First-principles data

LuYRh2 in Fm-3m, #225 by DFT (PBEsol) -> net magnetization 0.00 Bohr magnetons per atom
BiNbO4 in I41/a, #88 by r2SCAN meta-GGA -> conduction-band effective mass 1.20 m₀